rev-vdW-DF2 run on α-cristobalite SiO2(101) surface with 4.9 single silanol groups per nm², band of the bend of OH bonded to Hf and Si (mixed with the Si-O stretch of O bonded to Hf and Si; 2 modes per cell) at the reacting site after the step O-HfBr3* + NH3 → O-HfBr2(NH2)* + HBr (earlier: HfBr4 binds at O-H and loses Br as HBr), A_cell = 1.6 nm² (remark: such values missed their lab check in r2SCAN+rVV10; the product may have lower forms) finished: harmonic wavenumber (intensity-weighted mean) = 1007 cm-1
HSE06 ΔSCF on r2SCAN geometries run on a-InGaZnO (In:Ga:Zn = 3:2:1), Ga atom (neighbours O at 1.85, 1.87, 1.88 and 2.24 Å; H at 1.71 Å; nearest metal In at 3.02 Å; 1.71 Å from the defect) at an O vacancy holding two H (charge 0; as two H on metals; the missing O was bonded to 1 In and 2 Ga; nearest metals Ga at 2.1 Å, In at 2.1 Å, Ga at 2.4 Å, Ga at 3.2 Å and In at 3.7 Å) (remark: not checked against measurements; a learned potential made the glass) finished: core-level Ga 2p binding-energy shift (relative to its element's mean in the defect-free film) = -0.02 eV
r2SCAN molecular dynamics run on bare 4H-SiC(11-20), recoil ejection of C from the surface, C atom 1.56 Å below the topmost atom, with 4 C-Si bonds to the surface, 17.77 eV recoil along the outward surface normal, 1.07 nm² cell, 0 K, single trajectory finished: gain in potential energy (at 37.7 fs) = 11.34 eV, gain in potential energy (at 45.92 fs) = 11.84 eV, gain in potential energy (at 58.26 fs) = 12.50 eV, gain in potential energy (at 72.76 fs) = 13.26 eV
PBEsol run on Ca/Mo co-substituted Pca2₁ ZrO2 (Ca on 6.25% of cation sites, Mo on 6.25% of cation sites), unstressed, disorder represented by a single Zr28Ca2Mo2O64 quasirandom cell (remark: not checked against measurements) finished: mean optical permittivity = 5.69
r2SCAN with half a core hole run on amorphous gallium zinc oxide with an atomic Ga:Zn ratio of 2:1, O atom (neighbours Ga at 1.86 Å (which has 4 O), Zn at 2.01 Å (4 O), Zn at 2.06 Å (4 O), Zn at 2.15 Å (4 O); 2.42 Å from the defect) at an O vacancy (charge +2; the missing O was bonded to 2 Ga and 1 Zn; nearest metals Zn at 1.9 Å, Ga at 2.5 Å, Ga at 2.8 Å, Ga at 2.8 Å and Ga at 3.2 Å), broadening = 1 eV, energy calibrated to expt. ZnO peak (remark: such values missed their lab check; a learned potential made the glass) finished: onset of the O K-edge absorption (where the cross-section reaches 0.25 Mb) = 532.51 eV, centroid of the O K-edge absorption (over 528 to 548 eV) = 538.83 eV, peak energy of the O K-edge absorption (1st of 2 peaks) = 534.4 eV, peak energy of the O K-edge absorption (2nd of 2 peaks) = 537.0 eV
a mean-field microkinetic model on optB88-vdW//rev-vdW-DF2 (worse than guessing on published processes) run on thermal Ir ALD on Ir(100) using (MeCp)Ir(CHD) followed by H2O, doses: 10 Pa for 2 s then 100 Pa for 10 s, with 5 s purges, chd: 1,3-cyclohexadiene (remark: this model missed its lab check; the precursor already loosens a ligand as it lands; the model has no sink for the precursor's carbon, so any that stays limits growth) finished: lowest temperature of the ALD window (scanned from 50 to 400 °C) = 250 °C
r2SCAN run on TiB2 (P6/mmm), Rh on Ti's site (remark: not checked against measurements; may not be converged with the cell's size) finished: solution energy (against bulk Rh and bulk Ti) = 4.67 eV
rev-vdW-DF2 run on the reaction cyclo[CH2CH2CHCHCH2CHCHCH]* → cyclo[CH2CHCHCH2CHCHCHCH]* + H* on Rh(100) finished: C-H distance in the transition state (breaking bond) = 1.33 Å, magnitude of the transition state's imaginary frequency (rigid slab) = 158 cm-1, net Bader charge on the adsorbate in the transition state = -0.17 e, zero-point correction to the forward barrier = -0.11 eV
r2SCAN+rVV10 on rev-vdW-DF2 geometries run on Au(111) (clean surface), ordered monolayer of the phosphonic acid C6H2F5O3P (R-PO(OH)2 → RPO3H* + ½ H2, R = pentafluorophenyl), coverage 2.75 molecules nm⁻², 1 per surface cell (remark: this kind of calculation missed its lab check; such changes were mostly too negative; without the herringbone reconstruction) finished: change in work function on coating = 0.65 eV
HISS + one-dimensional multiphonon theory with HSE06 coupling run on monoclinic HfO2 (P2_1/c), Sn–C complex (Sn(Hf)–C(O)), O site with Hf coordination number 3 and average bond distance 2.08 Å, supercell moment 0 μB for charge +2, 1 μB for charge +1, metastable atomic arrangement for charge +1 (remark: it has rearranged away from the named sites; one charge is never the lowest (negative U); from an extrapolated curve; near or past the s-wave limit, so it only shows fast capture; such values missed their lab check badly, and real capture can be far faster) finished: direct multiphonon capture cross-section at 300 K (electron capture at charge +2) = 4.4e-13 cm²
r2SCAN run on wurtzite GaN (P6_3mc), H–In complex (H(i)–In(Ga)), net magnetization 1 μB (q = 0), 0 μB (q = -1), metastable geometry for q = 0 (remark: one charge is never the lowest (negative U); the pair isn't bound at some charges; from an extrapolated curve; such barriers missed their lab check, and real ones can be far lower) finished: classical capture barrier from the configuration-coordinate curves (hole capture at charge -1) = 0.36 eV
HISS + one-dimensional multiphonon theory with HSE06 coupling run on monoclinic ZrO2, C interstitial, net magnetization 1 μB (q = +3), 0 μB (q = +2), metastable geometry for q = +2 (remark: one charge is never the lowest (negative U); the host also self-traps holes; the repulsion is overstated; such values missed their lab check badly, and real capture can be far faster) finished: direct multiphonon capture cross-section at 300 K (hole capture at charge +2) = 3.2e-21 cm²
HSE06 on r2SCAN geometries run on a-InGaZnO (In:Ga:Zn = 2:3:1), Zn atom (bonded to 4 O; 3.43 Å from the defect) at interstitial H (charge -1; as a hydroxyl; nearest metals Ga at 2.3 Å, In at 2.7 Å, In at 2.8 Å, In at 3.1 Å and Ga at 3.2 Å) (remark: such values missed their lab check; a learned potential made the glass; it may ionize in a larger cell; metals trap two of the electrons, and in HSE06 such forms are almost never as stable as charge +1; the sign means little, as η is near 1) finished: quadrupole coupling C_Q of ⁶⁷Zn = 27.2 MHz
r2SCAN ΔSCF on r2SCAN+rVV10 geometries run on bare Mo(110), C atom (bonded to 2 H, N and C; one of 4 alike) of intact adsorbed SiH2(NEt2)2, coverage 0.65 per nm² (remark: not checked against measurements; at best metastable, as a reacted form is lower) finished: core-level C 1s binding-energy shift (relative to C bonded to 2 H, N and C in gaseous SiH2(NEt2)2, after adding the adsorbate-free surface's work function) = -0.78 eV, initial-state part of the C 1s shift (relative to C bonded to 2 H, N and C in gaseous SiH2(NEt2)2, after adding the adsorbate-free surface's work function) = 1.30 eV, final-state (screening) part of the C 1s shift (relative to C bonded to 2 H, N and C in gaseous SiH2(NEt2)2, after adding the adsorbate-free surface's work function) = -2.08 eV
r2SCAN-D4//ωB97X-D3(BJ) run on the gas-phase protolysis ReF6 + HN(CH3)2 → Re(N(CH3)2)F5 + HF (remark: the same calculation in ωB97M-V missed its lab check on transition metals' reaction enthalpies; strong spin-orbit coupling is left out) finished: reaction enthalpy at 298 K = -74.7 kJ/mol
rev-vdW-DF2 run on AlH(CH3)2 on Al/Co-terminated CoAl(110) with 6.6 preadsorbed CH3 per nm², lateral cell area: 0.91 nm² (remark: the layer rearranges into a higher form than its reference, and a lower one may exist) finished: shortest bond from adsorbate Al to surface Co = 2.51 Å, shortest bond from adsorbate Al to surface Al = 2.92 Å, shortest bond from adsorbate H to surface Co = 1.53 Å, Al-C bond length within the adsorbate = 2.00 Å, Al-H bond length within the adsorbate = 1.87 Å
r2SCAN run on zinc-blende CdTe, Os on the Cd site, overall spin moment 0 μB when the defect charge is +2, 1 μB when it is +1 (remark: such values missed their lab check) finished: emission width at 0 K (electron capture at charge +2) = 0.11 eV
HSE06 on r2SCAN geometries run on a-InGaZnO (In:Ga:Zn = 1:2:1), O atom (bonded to 1 In and 2 Ga; 2.61 Å from the defect) at an O vacancy with one H 3.9 Å away (charge -1; as H on metal; the missing O was bonded to 1 In, 2 Ga and 1 Zn; the metals nearest to the vacant site are Ga at 1.8 Å, In at 2.0 Å, In at 2.2 Å, Zn at 2.5 Å and In at 3.2 Å) (remark: such values missed their lab check; a learned potential made the glass; the structure isn't a minimum in HSE06; metals trap two of the electrons, and in HSE06 such forms are almost never as stable as charge +1) finished: quadrupole coupling C_Q of ¹⁷O = 6.48 MHz
ωB97X-D3(BJ) run on gas-phase reaction Mo(N(CH3)2)4 + Si(NH2)4 → Mo(N(CH3)2)3(NH2) + Si(NH2)3(N(CH3)2), second reactant: a molecular model of an amino group; surface modeled: silicon nitride finished: transition-state entropy at 298 K and 1 bar (relative to the separated reactants, singlet path, step 1 of 2) = -198.6 J/(mol K), zero-point contribution to the transition-state enthalpy (relative to the separated reactants, singlet path, step 1 of 2) = 9.3 kJ/mol
rev-vdW-DF2//r2SCAN+rVV10 run on slab of Si(110) whose top-layer atoms are each capped with one H, etch step (*Si)(*SiH)2SiH + F(g) → (*Si)(*SiH)2Si• + HF(g) (F• taking H), 1.25 nm² slab model (remark: r2SCAN+rVV10 missed its lab check on barriers; a lower path may exist; no saddle was found; semilocal DFT tends to lower or remove radicals' barriers) finished: overall barrier (largest rise from any state to a later one, desorption included) = 0.21 eV
PBEsol on r2SCAN+rVV10 geometries run on freestanding ZrO2 membrane with (-111) faces and 6 cation layers, derived from the monoclinic P21/c polymorph, without passivation, 1 Ce_Zr per 44 Å² cell, dopants in the top cation layer (remark: not checked against measurements) finished: solution energy (taking up fluorite CeO2 and giving off monoclinic ZrO2) = -0.111 eV per Ce, change on doping in the vacuum-level step (face near the dopants minus far face) = -0.36 eV
RPBE//rev-vdW-DF2 run on reaction N2H4* → 2 NH2* on Ru(0001) precovered with 2.9 tmm per nm², 1.02 nm² cell, tmm: trimethylenemethane (remark: not checked against measurements) finished: reaction energy (each species adsorbed separately) = -1.57 eV
PBEsol on r2SCAN geometries run on potassium in place of an palladium atom in amorphous Pd80Si20, site-averaged (remark: not checked against measurements; a learned potential made the glass) finished: substitution energy (against bulk K and bulk Pd) = 2.36 eV
ωB97M-V/SMD//B3LYP-D4 with no outer waters run on aqueous conversion of [Ca(H2SiO4)(H2O)6] (capped octahedral, singlet, ligand bound by 1 O, protonated at O ×2) to [Ca(H3SiO4)(OH)(H2O)5] (pentagonal bipyramidal, singlet, ligand bound by 1 O, protonated at O ×3), balanced by liquid water; ligand, in any protonation state: silicate (remark: not checked against measurements) finished: standard Gibbs energy change at 25 °C = 3.3 kJ/mol